chalcopyrite ZnSiAs₂; GW (G₀W₀@r2SCAN); calculated VBM–CBM gap: 1.68 eV; vs measured: band gap = 1.74 eV (chalcopyrite, 300 K)
NbP₂ in C2/m, -0.5% (001) biaxial strain; HSEsol; calculated VBM–CBM gap: 0.00 eV
TlTeS in P1, +0.75% biaxial strain in the (001) plane; r2SCAN; calculated VBM–CBM gap: 1.15 eV
ZnCaLi₂Rb₂Se₄ in C222; HSE06; calculated VBM–CBM gap: 3.04 eV